Simulation summary

Crystal	Symmetry	Case	Method	Remark	Result
PdCo$_2$	Immm	(100) face, 6.5 Å slab	GGA-PBEsol	-	mean nearest-neighbour distance 2.406 Å; slab thickness d between the centres of the outermost atoms 5.229 Å; closest atom–atom distance 2.346 Å
AgSr$_2$O$_4$	I4/mmm	(001) face, 18.7 Å slab	GGA-PBE	-	mean nearest-neighbour distance 2.179 Å; slab thickness d between the centres of the outermost atoms 16.62 Å; closest atom–atom distance 2.049 Å
Sb$_2$Te$_3$	R-3m	two-dimensional (2D) nanosheet, number of layers: 1	PBE+D3(BJ)	-	mean nearest-neighbour distance 3.024 Å; vertical distance between the top and bottom atoms 7.407 Å; a 4.239 Å
D03 LaMg$_3$	-	(110) face, 5.3 Å slab	GGA-PBEsol	-	mean nearest-neighbour distance 3.199 Å; slab thickness d between the centres of the outermost atoms 3.504 Å; closest atom–atom distance 3.175 Å
PdBi	P6$_3$/mmc	(11-20) face, 4.3 Å slab	GGA-PBE	-	mean nearest-neighbour distance 2.713 Å; slab thickness d between the centres of the outermost atoms 2.678 Å; closest atom–atom distance 2.713 Å
RuFe	P4/mmm	(110) face, 9.1 Å slab	GGA-PBEsol	doubtful	mean nearest-neighbour distance 2.458 Å; slab thickness d between the centres of the outermost atoms 7.252 Å; closest atom–atom distance 2.398 Å
Sn$_2$Au	Pbca	(100) face, 3.5 Å slab	GGA-PBE	-	mean nearest-neighbour distance 2.734 Å; slab thickness d between the centres of the outermost atoms 2.263 Å; closest atom–atom distance 2.673 Å
Bi3SbTe6	Cm	sheet, 2 layers	r²SCAN+D3(BJ)	-	mean nearest-neighbour distance 3.054 Å; vertical distance between the top and bottom atoms 18.01 Å; mean spacing of neighbouring layers 10.51 Å
In4Se3S	C2/m	sheet, 1 layer	r²SCAN+D3(BJ)	-	mean nearest-neighbour distance 2.600 Å; vertical distance between the top and bottom atoms 5.379 Å; a 3.978 Å; lattice constant b 6.884 Å
fcc Ti	-	(110) face, 8.6 Å slab	GGA-PBEsol	-	mean nearest-neighbour distance 2.750 Å; slab thickness d between the centres of the outermost atoms 6.909 Å; closest atom–atom distance 2.722 Å
ordered Ge$_{0.5}$SiSn$_{0.5}$C	P3m1	(11-20) face, 5.2 Å slab	GGA-PBEsol	-	mean nearest-neighbour distance 1.969 Å; slab thickness d between the centres of the outermost atoms 4.836 Å; closest atom–atom distance 1.655 Å
TaZrN$_2$	P-6m2	(11-20) face, 4.6 Å slab	GGA-PBE	-	mean nearest-neighbour distance 2.046 Å; slab thickness d between the centres of the outermost atoms 3.016 Å; closest atom–atom distance 1.976 Å
Al$_2$Si$_2$O$_7$	C2/c	(001) face, 13.2 Å slab	r²SCAN	-	mean nearest-neighbour distance 1.636 Å; slab thickness d between the centres of the outermost atoms 11.55 Å; closest atom–atom distance 1.587 Å
silver subfluoride (Ag2F)	P-3m1	(11-20) surface, 4.4 Å film	GGA-PBEsol	-	mean nearest-neighbour distance 2.392 Å; slab thickness d between the centres of the outermost atoms 3.078 Å; closest atom–atom distance 2.329 Å
body-centered cubic Ta	-	(110) face, 14.1 Å slab	GGA-PBE	-	mean nearest-neighbour distance 2.820 Å; slab thickness d between the centres of the outermost atoms 11.54 Å; closest atom–atom distance 2.795 Å
SnEuN$_2$	P3m1	(11-20) face, 3.8 Å slab	GGA-PBE	-	mean nearest-neighbour distance 2.101 Å; slab thickness d between the centres of the outermost atoms 1.677 Å; closest atom–atom distance 2.011 Å
GeIn2Te4	R-3m	sheet, 2 layers	r²SCAN+rVV10	-	mean nearest-neighbour distance 2.903 Å; vertical distance between the top and bottom atoms 23.94 Å; mean spacing of neighbouring layers 13.60 Å
epsilon-Ti$_2$N	P4$_2$/mnm	(100) face, 19.8 Å slab	GGA-PBE	-	mean nearest-neighbour distance 2.065 Å; slab thickness d between the centres of the outermost atoms 18.84 Å; closest atom–atom distance 1.979 Å
alpha-MoTe$_2$	-	two-dimensional (2D) nanosheet, 4L	rev-vdW-DF2	-	mean nearest-neighbour distance 2.732 Å; vertical distance between the top and bottom atoms 24.86 Å; mean spacing of neighbouring layers 7.078 Å
wurtzite CdTe	-	(11-20) face, 4.7 Å slab	GGA-PBE	-	mean nearest-neighbour distance 2.785 Å; slab thickness d between the centres of the outermost atoms 2.813 Å; closest atom–atom distance 2.785 Å
TiGeSb	-	slab model of the (100) surface, approximately 7 Å thick, with Sn on the outermost Sb sites	GGA-PBEsol	-	mean nearest-neighbour distance 2.685 Å; vertical distance between the top and bottom atoms 5.650 Å; substituent–host NN distance in the slab 2.920 Å
ordered Hf$_{0.5}$Zr$_{0.5}$SnSe$_4$	-	two-dimensional (2D) nanosheet	GGA-PBEsol	-	mean nearest-neighbour distance 2.675 Å; vertical distance between the top and bottom atoms 3.178 Å; a 7.469 Å; lattice constant b 13.25 Å; avg. distance from Zr to its 6 NNs 2.689 Å; avg. distance from Hf to its 6 NNs 2.672 Å
scheelite NbLaO$_4$	-	(001) face, 8.6 Å slab	GGA-PBEsol	-	mean nearest-neighbour distance 1.950 Å; slab thickness d between the centres of the outermost atoms 7.466 Å; closest atom–atom distance 1.823 Å
ZnAl$_3$	Pm-3m	(111) face, 11.6 Å slab	GGA-PBE	-	mean nearest-neighbour distance 2.836 Å; slab thickness d between the centres of the outermost atoms 9.395 Å; closest atom–atom distance 2.824 Å
RhFe	-	slab model of the (110) surface, approximately 8 Å thick, with Mg on the outermost Fe sites	GGA-PBEsol	-	mean nearest-neighbour distance 2.505 Å; vertical distance between the top and bottom atoms 6.955 Å; substituent–host NN distance in the slab 2.621 Å
La2PI2	P-3m1	sheet, 2 layers	PBE+D3(BJ)	-	mean nearest-neighbour distance 3.074 Å; vertical distance between the top and bottom atoms 18.31 Å; mean spacing of neighbouring layers 10.82 Å
Hf4PtS8Se2	Cm	sheet, 1 layer	PBE+D3(BJ)	-	mean nearest-neighbour distance 2.516 Å; vertical distance between the top and bottom atoms 3.333 Å; a 3.636 Å; lattice constant b 30.58 Å
ScSbSe$_2$Te	R3m	two-dimensional (2D) nanosheet, number of layers: 1	PBE+D3(BJ)	-	mean nearest-neighbour distance 2.800 Å; vertical distance between the top and bottom atoms 6.680 Å; a 4.005 Å
Ni2MnGa	-	(100) film, about 8 Å thick ({110} on the underlying tetragonal axes), with W for the outermost Mn	GGA-PBEsol	-	mean nearest-neighbour distance 2.472 Å; vertical distance between the top and bottom atoms 5.931 Å; substituent–host NN distance in the slab 2.482 Å
AgCo	R-3m	(11-20) face, 6.7 Å slab	GGA-PBEsol	-	mean nearest-neighbour distance 2.477 Å; slab thickness d between the centres of the outermost atoms 5.598 Å; closest atom–atom distance 2.259 Å
TaTiN	Cmmm	(100) face, 14.0 Å slab	GGA-PBE	-	mean nearest-neighbour distance 2.085 Å; slab thickness d between the centres of the outermost atoms 13.10 Å; closest atom–atom distance 2.010 Å
VNbO4	P-421m	(100) surface, 4.7 Å film	GGA-PBE	-	mean nearest-neighbour distance 1.867 Å; slab thickness d between the centres of the outermost atoms 4.500 Å; closest atom–atom distance 1.835 Å